α-cristobalite SiO2(101) slab with single (Q3) silanols at a coverage of 4.9 nm⁻², surface O atom (bonded to Si, and to Si of the adsorbate; 0.1 Å above the adsorbate-free surface's top heavy atom) beside the adsorbed product of the step O-SiH2(NHtBu)* + OH → O-SiH(NHtBu)(OH)* + H (earlier: SiH2(NHtBu)2 binds at O-H and loses NHtBu as tBuNH2), coverage 0.61 per nm² by r2SCAN ΔSCF on r2SCAN+rVV10 geometries (remark: its lab check passed, but had no case like this; the product may have lower forms) → core-level O 1s binding energy (from the vacuum level of the adsorbate-free surface, calibrated to one measured line) 537.86 eV, core-level O 1s binding-energy shift (relative to the substrate's own line) -0.12 eV, initial-state part of the O 1s shift (relative to the substrate's own line) -0.15 eV, final-state (screening) part of the O 1s shift (relative to the substrate's own line) 0.03 eV
hydroxylated anatase TiO2(001), with 4.7 terminal OH per nm², surface O atom (bonded to Ti, and to Ti of the adsorbate; accepting an H bond from O; 0.1 Å below the adsorbate-free surface's top heavy atom; one of 2 alike) beside the adsorbed product of the step O-H* + O-Ti(NEtMe)3* → (O)2Ti(NEtMe)2* + HNEtMe (earlier: Ti(NEtMe)4 binds at O-H and loses NEtMe as HNEtMe), coverage 0.78 per nm² by HSE06 ΔSCF on r2SCAN+rVV10 geometries (remark: its lab check passed, but had no case like this; the real surface's full reconstruction is left out; the product may have lower forms) → core-level O 1s binding energy (from the vacuum level of the adsorbate-free surface, calibrated to one measured line) 535.81 eV, core-level O 1s binding-energy shift (relative to the substrate's own line) 0.05 eV
OH-terminated m-HfO2(001) (7.6 bridging OH nm⁻²), surface O atom (bonded to 2 Hf, and to Al of the adsorbate; 0.4 Å below the adsorbate-free surface's top heavy atom) beside reacted AlCl3 (split into AlCl2 (on Hf and O) and Cl (on Hf)), coverage 0.95 per nm² by PBEsol ΔSCF on r2SCAN+rVV10 geometries (remark: its lab check passed, but had no case like this; other products may be lower) → core-level O 1s binding energy (from the vacuum level of the adsorbate-free surface, calibrated to one measured line) 535.53 eV, core-level O 1s binding-energy shift (relative to the substrate's own line) 0.12 eV
hydroxylated hexagonal La2O3(0001) surface at a coverage of 10.0 OH nm⁻², O atom (in C6H19N3OTa; bonded to H and Ta, and to 2 La of the surface; donating an H bond to O) of the adsorbed product of the step O-Ta(NMe2)4* + H2O → O-Ta(NMe2)3(OH)* + HNMe2 (earlier: Ta(NMe2)5 binds at O-H and loses NMe2 as HNMe2), coverage 0.83 per nm² by r2SCAN ΔSCF on r2SCAN+rVV10 geometries (remark: its lab check passed, but had no case like this; one of several forms of this termination; the surface is metastable, as it has a lower form; the product may have lower forms; a little less sure, as it converged slowly) → core-level O 1s binding energy (from the vacuum level of the adsorbate-free surface, calibrated to one measured line) 534.67 eV
bare (-111) surface of monoclinic ZrO2, surface O atom (bonded to 2 Zr, and to Zr of the adsorbate; 0.1 Å above the adsorbate-free surface's top heavy atom) beside intact adsorbed Zr(NMe2)4, coverage 0.75 per nm² by HSE06 ΔSCF on r2SCAN+rVV10 geometries (remark: its lab check passed, but had no case like this; at best metastable, as a reacted form is lower) → core-level O 1s binding energy (from the vacuum level of the adsorbate-free surface, calibrated to one measured line) 534.53 eV, core-level O 1s binding-energy shift (relative to the substrate's own line) -0.65 eV
hydroxylated α-Al2O3(0001) slab carrying 15.3 bridging OH groups per square nanometer of surface, surface O atom (bonded to H and 2 Al, and to Ga of the adsorbate; 0.1 Å above the adsorbate-free surface's top heavy atom) beside the adsorbed product of the step O-H* + O-GaMe2* → (O)2GaMe* + CH4 (earlier: GaMe3 binds at O-H and loses Me as CH4), coverage 0.73 per nm² by PBEsol ΔSCF on r2SCAN+rVV10 geometries (remark: its lab check passed, but had no case like this; the product may have lower forms) → core-level O 1s binding energy (from the vacuum level of the adsorbate-free surface, calibrated to one measured line) 536.93 eV, core-level O 1s binding-energy shift (relative to the substrate's own line) 2.59 eV
OH/H-terminated Si(100)-(2×1) (one of each per dimer, all OH on the same side of the dimer row), surface O atom (bonded to H and Si, and to Ti of the adsorbate; level with the adsorbate-free surface's top heavy atom) beside intact adsorbed Ti(OMe)4, coverage 0.85 per nm² by PBEsol ΔSCF on r2SCAN+rVV10 geometries (remark: its lab check passed, but had no case like this; the surface is metastable, as it has a lower form; at best metastable, as a reacted form is lower) → core-level O 1s binding energy (from the vacuum level of the adsorbate-free surface, calibrated to one measured line) 536.83 eV
adsorbate-free W(110), O atom (bonded to C, and to W of the surface) of intact adsorbed RuCpEt(CO)2, coverage 0.88 per nm² by PBEsol ΔSCF on r2SCAN+rVV10 geometries (remark: its lab check passed, but had no case like this) → core-level O 1s binding energy (from the Fermi level, calibrated to one measured line) 531.07 eV
amorphous InGaZnO4 surface with OH at an areal density of 6.9 nm⁻², surface O atom (bonded to 2 Zn, and to B of the adsorbate; 0.1 Å below the adsorbate-free surface's top heavy atom) beside the adsorbed product of the step O-H* + O-BCl2* → (O)2BCl* + HCl (earlier: BCl3 binds at O-H and loses Cl as HCl), coverage 0.86 per nm² by HSE06 ΔSCF on r2SCAN+rVV10 geometries (remark: its lab check passed, but had no case like this; one small patch, and a learned potential made the glass; the surface is metastable, as it has a lower form; the product may have lower forms) → core-level O 1s binding energy (from the vacuum level of the adsorbate-free surface, calibrated to one measured line) 535.85 eV, core-level O 1s binding-energy shift (relative to the substrate's own line) 1.31 eV
OH-terminated MgO(111) with a bridging OH density of 13.1 nm⁻², surface O atom (bonded to H and 2 Mg, and to Si of the adsorbate; donating an H bond to Cl; 0.3 Å above the adsorbate-free surface's top heavy atom; one of 2 alike) beside reacted SiH2Cl2 (split into SiH2 (on O) and 2 × Cl (with no bond to the surface)), coverage 1.09 per nm² by r2SCAN ΔSCF on r2SCAN+rVV10 geometries (remark: its lab check passed, but had no case like this; other products may be lower) → core-level O 1s binding energy (from the vacuum level of the adsorbate-free surface, calibrated to one measured line) 535.01 eV, core-level O 1s binding-energy shift (relative to the substrate's own line) 2.78 eV, initial-state part of the O 1s shift (relative to the substrate's own line) 2.56 eV, final-state (screening) part of the O 1s shift (relative to the substrate's own line) 0.22 eV
OH-terminated bixbyite In2O3(111) with a bridging OH density of 3.4 nm⁻², surface O atom (bonded to 3 In; accepting an H bond from N; 0.4 Å below the adsorbate-free surface's top heavy atom) beside reacted Hf(NEtMe)4 (turned into C12H33HfN4 (with H from the slab, on O)), coverage 0.56 per nm² by r2SCAN ΔSCF on r2SCAN+rVV10 geometries (remark: its lab check passed, but had no case like this; other products may be lower) → core-level O 1s binding energy (from the vacuum level of the adsorbate-free surface, calibrated to one measured line) 533.46 eV, core-level O 1s binding-energy shift (relative to the substrate's own line) -0.41 eV, initial-state part of the O 1s shift (relative to the substrate's own line) -0.35 eV, final-state (screening) part of the O 1s shift (relative to the substrate's own line) -0.06 eV
amorphous Ta2O5 with 4.7 OH per nm², surface O atom (bonded to 2 Ta, and to Ti of the adsorbate; 1.7 Å below the adsorbate-free surface's top heavy atom; one of 2 alike) beside the adsorbed product of the step O-H* + TiCl4 → O-TiCl3* + HCl, coverage 0.79 per nm² by r2SCAN ΔSCF on r2SCAN+rVV10 geometries (remark: its lab check passed, but had no case like this; one small patch, and a learned potential made the glass; the surface is metastable, as it has a lower form; the product may have lower forms) → core-level O 1s binding energy (from the vacuum level of the adsorbate-free surface, calibrated to one measured line) 535.15 eV, core-level O 1s binding-energy shift (relative to the substrate's own line) -0.08 eV, initial-state part of the O 1s shift (relative to the substrate's own line) 0.02 eV, final-state (screening) part of the O 1s shift (relative to the substrate's own line) -0.10 eV
hydroxylated hexagonal (wurtzite) ZnO(10-10) with terminal OH at 3.0, bridging OH at 3.0 and H2O at 3.0 per nm², surface O atom (bonded to H and Zn, and to Zr of the adsorbate; donating an H bond to O; level with the adsorbate-free surface's top heavy atom; one of 2 alike) beside the adsorbed product of the step O-H* + ZrCl4 → O-ZrCl3* + HCl, coverage 0.75 per nm² by PBEsol ΔSCF on r2SCAN+rVV10 geometries (remark: its lab check passed, but had no case like this; the product may have lower forms) → core-level O 1s binding energy (from the vacuum level of the adsorbate-free surface, calibrated to one measured line) 535.89 eV, core-level O 1s binding-energy shift (relative to the substrate's own line) 0.84 eV
TaN(100) (cubic, clean, distorted), O atom (in CH3O; bonded to C, and to Ta of the surface) of reacted SiMe3(OMe) (split into C3H9Si (on N) and CH3O (on Ta)), coverage 0.65 per nm² by r2SCAN ΔSCF on r2SCAN+rVV10 geometries (remark: its lab check passed, but had no case like this; the thin slab distorts; the surface is metastable, as it has a lower form; the slab is probably too thin, so it may be 0.4 eV off; other products may be lower) → core-level O 1s binding energy (from the Fermi level, calibrated to one measured line) 531.59 eV
monoclinic HfO2(010) sandwiched between TiN(001) electrodes, O atom (bonded to 2 Hf at 2.01 to 2.04 Å and 1 Ti at 2.14 Å; 3.0 Å from the defect's centre; 2.1 Å into the monoclinic HfO2(010) from the electrode's outer plane) at Al on Hf's site (3.3 Å into the monoclinic HfO2(010) from the electrode's outer plane) in a stack by LAK ΔSCF on r2SCAN geometries (remark: atoms' shifts narrowly missed their lab check; one small model of the interface; the stack has a lower, rebuilt form; the oxide's binding energies are probably too high) → core-level O 1s binding energy (from the Fermi level, calibrated to one measured line) 530.86 eV